Calculated properties

Q: What does r²SCAN give for Au4Pd2Pr (I4/mmm, #139)?
A: The energy width of the hyperbolic regime is 0.00 eV, the chroma C* is 4, the lightness L* is 78, the CIELAB a* is 3, the CIE 1976 colour parameter b* is 2 and the minimum ħω_p over polarizations is 3.42 eV.

Q: What does r²SCAN give for the hexagonal GaMn3(20-21) surface?
A: The specific surface energy is 1.5 J m⁻².

Task: estimate the r²SCAN result for CaZnBi2 (I4/mmm).
Answer: ratio of the two largest principal plasma energies (smaller/larger) 1, fraction of incident solar radiation absorbed by a flat surface 46 %, daylight transmittance at a film thickness of 200 nm 0.00 %, −ε1/ε2 at 555 nm 0.00, reflectivity at 555 nm 47 % and difference in reflectivity between polarization directions at a wavelength of 555 nm 0 points

Q: What does Boltzmann equation in r2SCAN give for Be3CdSe4 (R3m, #160)?
A: The relative coherence contribution to the lattice thermal conductivity at 300 K (BTE, r2SCAN) is 1.00 %, the highest-to-lowest directional ratio of lattice thermal conductivity κl at 300 K obtained by solving the BTE with r2SCAN force constants is 2.35, the minimum over directions of the lattice thermal conductivity κl at 300 K from r2SCAN Boltzmann transport is 5.76 W m⁻¹ K⁻¹, the average phonon linewidth-to-frequency ratio at 300 K from the Boltzmann transport equation with r2SCAN is 0.90 % and the average lattice thermal conductivity at 300 K (r2SCAN) is 11.0 W m⁻¹ K⁻¹.

Q: What does r²SCAN give for Ga2SiSe (I-42d, #122)?
A: The aa component of the lattice thermal conductivity tensor at 300 K (BTE with r2SCAN force constants) is 11.83 W m⁻¹ K⁻¹, the r2SCAN lattice thermal conductivity κL in the b direction at 300 K from the phonon Boltzmann equation is 11.83 W m⁻¹ K⁻¹, the lattice contribution to the c-axis thermal conductivity at 300 K from Boltzmann transport theory at the r2SCAN level is 10.74 W m⁻¹ K⁻¹, the phonon MFP at 50% of cumulative κL at 300 K from the Boltzmann transport equation with r2SCAN is 114.7 nm, the Tr(κL)/3 of the isotopically pure material at 300 K (BTE, r2SCAN functional) is 11.75 W m⁻¹ K⁻¹ and the fractional four-phonon contribution to the inverse lifetime of heat-carrying phonons at 300 K from Boltzmann transport theory at the r2SCAN level is 9.2 %.

Q: What does HSE give for Al4CON2 (I-42m, #121)?
A: The calculated lowest direct bandgap is 3.60 eV.

Task: estimate the r2SCAN, for the best-conducting or the mean polarisation result for half-Heusler CoNbSb (remark: above a zero of ε1 at 0.75 eV that is too damped to count).
Answer: energy ħω_pl of the lowest plasma resonance (highest-conductivity or mean polarisation) 18.80 eV

Task: estimate the LDA against the same mixture relaxed again result for NiMg4 (I4/m, #87) (compare: mixture).
Answer: LDA decomposition energy (compound minus competing-phase mixture) 33 meV/atom

Task: estimate the PBEsol, from the optical spectrum result for full-Heusler SnHfNi2 (Fm-3m, #225) (wavelength: 555, thickness: 200).
Answer: plasma frequency of the Drude term 4.11 eV

Q: What does r²SCAN give for the SnPb3(100) surface (P-4m2, #115)?
A: The work function Φ is 4.0 eV.

Task: estimate the r2SCAN+rVV10 result for ZnCu2GeTe2S2 (Fmm2, #42).
Answer: shear modulus μ 29 GPa and elastic modulus (E) 77 GPa

Task: estimate the r2SCANh, of the electrons alone, at long wavelengths result for Ag2HgGeTeS3 (P1).
Answer: birefringence Δn 0.169 and refractive index 2.746

Q: What does r²SCAN give for Zn17Mg2 (R-3m, #166)?
A: The ρ_calc is 6.65 g/cc, the formation energy ΔEcp relative to the most competing phases is 40 meV/atom, the cohesive energy is 1.51 eV/atom and the total DOS at the Fermi energy is 0.26 per eV per atom.

Task: estimate the r²SCAN result for BeCaTe2 (Fdd2, #43).
Answer: ρ_calc 4.47 g/cc and cohesive energy 3.64 eV/atom

Task: estimate the r²SCAN result for HoCe6O12 (R-3, #148) (remark: 4f moments left out; the magnetic order is undecided).
Answer: maximum local magnetic moment 0.48 μB, Js 0.12 T and FM stabilisation energy against the most favourable competing order 4 meV per magnetic atom

Q: What does r2SCAN with the coupling to phonons give for Sc3BiTe2 (Immm, #71)?
A: The γ (r2SCAN) is 12.86 mJ/(mol K²).